Calculated properties

Compound, Space group, Functional, Result
Ga2Y4Te, I-42d, r²SCAN, states at the Fermi level per eV per atom of its element (Y 4d) 0.27; states at the Fermi level per eV per atom of its element (Ga 4s) 0.002; states at the Fermi level per eV per atom of its element (Ga 4p) 0.038; states at the Fermi level per eV per atom of its element (Te 5s) 0.002; states at the Fermi level per eV per atom of its element (Te 5p) 0.014
IrY, Pnma, r²SCAN, states at the Fermi level per eV per atom of its element (Y 4d) 0.12; states at the Fermi level per eV per atom of its element (Ir 5d) 0.26
V4NbN2, C2/m, r²SCAN, states at the Fermi level per eV per atom of its element (Nb 4d) 0.78; states at the Fermi level per eV per atom of its element (V 3d) 0.91; states at the Fermi level per eV per atom of its element (N 2p) 0.076
IrNbTi2, P42/mmc, r²SCAN, states at the Fermi level per eV per atom of its element (Ti 3d) 0.79; states at the Fermi level per eV per atom of its element (Nb 4d) 0.57; states at the Fermi level per eV per atom of its element (Ir 5d) 0.30
Ti3NbB4, Amm2, r²SCAN, states at the Fermi level per eV per atom of its element (Ti 3d) 0.86; states at the Fermi level per eV per atom of its element (Nb 4d) 0.53; states at the Fermi level per eV per atom of its element (B 2p) 0.076
NiCo8Si4B2, I-42m, r²SCAN, states at the Fermi level per eV per atom of its element (Co 3d) 0.36; states at the Fermi level per eV per atom of its element (Ni 3d) 0.14; states at the Fermi level per eV per atom of its element (Si 3p) 0.16; states at the Fermi level per eV per atom of its element (B 2p) 0.089
LaCo2Cu, R-3m, r²SCAN, states at the Fermi level per eV per atom of its element (La 5d) 0.86; states at the Fermi level per eV per atom of its element (La 4f) 0.054; states at the Fermi level per eV per atom of its element (Co 3d) 0.64; states at the Fermi level per eV per atom of its element (Cu 3d) 0.18
ReMnSr2O6 double perovskite, -, r2SCAN+U, states at the Fermi level per eV per atom of its element (Sr 4d) 0.034; states at the Fermi level per eV per atom of its element (Mn 3d) 0.046; states at the Fermi level per eV per atom of its element (Re 5d) 0.90; states at the Fermi level per eV per atom of its element (O 2p) 0.095
Os4UP12, Im-3, r²SCAN, states at the Fermi level per eV per atom of its element (U 6d) 0.006; states at the Fermi level per eV per atom of its element (U 5f) 0.48; states at the Fermi level per eV per atom of its element (Os 5d) 0.017; states at the Fermi level per eV per atom of its element (P 3p) 0.008
Sn2InS3, Immm, r²SCAN, states at the Fermi level per eV per atom of its element (In 5s) 0.42; states at the Fermi level per eV per atom of its element (In 5p) 0.082; states at the Fermi level per eV per atom of its element (Sn 5s) 0.034; states at the Fermi level per eV per atom of its element (Sn 5p) 0.11; states at the Fermi level per eV per atom of its element (S 3p) 0.14
PtPdHf2, Amm2, r²SCAN, states at the Fermi level per eV per atom of its element (Hf 5d) 0.60; states at the Fermi level per eV per atom of its element (Pd 4d) 0.093; states at the Fermi level per eV per atom of its element (Pt 5d) 0.11
BaCa2MgRh, P4/mmm, r²SCAN, states at the Fermi level per eV per atom of its element (Ba 5d) 1.30; states at the Fermi level per eV per atom of its element (Ca 3d) 0.45; states at the Fermi level per eV per atom of its element (Rh 4d) 0.24
TcTaSi, P-62m, r²SCAN, states at the Fermi level per eV per atom of its element (Ta 5d) 0.90; states at the Fermi level per eV per atom of its element (Tc 4d) 0.93; states at the Fermi level per eV per atom of its element (Si 3p) 0.11
Sn4Ag3CaBa2, P-4m2, r²SCAN, states at the Fermi level per eV per atom of its element (Ba 5d) 0.47; states at the Fermi level per eV per atom of its element (Ca 3d) 0.51; states at the Fermi level per eV per atom of its element (Ag 4d) 0.099; states at the Fermi level per eV per atom of its element (Sn 5s) 0.038; states at the Fermi level per eV per atom of its element (Sn 5p) 0.97
Ru5Ta6Ti, Cmmm, r²SCAN, states at the Fermi level per eV per atom of its element (Ti 3d) 0.46; states at the Fermi level per eV per atom of its element (Ta 5d) 0.56; states at the Fermi level per eV per atom of its element (Ru 4d) 0.70
Sc4GaPSe2, P2/m, r²SCAN, states at the Fermi level per eV per atom of its element (Sc 3d) 0.34; states at the Fermi level per eV per atom of its element (Ga 4s) 0.002; states at the Fermi level per eV per atom of its element (Ga 4p) 0.32; states at the Fermi level per eV per atom of its element (P 3p) 0.046; states at the Fermi level per eV per atom of its element (Se 4p) 0.052